Calculated properties

HfTaTi2N4 in Cmmm / r2SCAN meta-GGA / average volume per atom 10.4 Å^3/atom
BiGaF6 in R-3, +0.5% biaxial strain in the (11-20) plane / PET-OMAD-S (machine-learned potential) / average volume per atom 15.8 Å^3/atom
TaRh in P4/mmm / GGA-PBEsol (remark: without LO-TO splitting) / highest optical phonon frequency at Γ 200 1/cm
RhNi2Mg3 in P4/mmm / HSE06 hybrid DFT / min. optical phonon freq. at Γ (imag. as negative) 116.0 1/cm
tetragonal perovskite strontium hafnate, +1.5% biaxial strain in the (110) plane / GGA-PBEsol / E_strained − E_unstrained 7.199 meV/atom / mean biaxial stress (tension positive) 5.543 GPa
Al4PBiSb2 in P-4m2 / HSE06 hybrid DFT / conduction-band effective mass 0.15 m₀
ScAl3Ga2N6 in P3m1 / r2SCAN meta-GGA (remark: without LO-TO splitting) / highest optical phonon frequency at Γ 830 1/cm
LiPd2Cu9 in P-3m1 / HSE06 hybrid DFT (remark: without LO-TO splitting) / highest optical phonon frequency at Γ 371 1/cm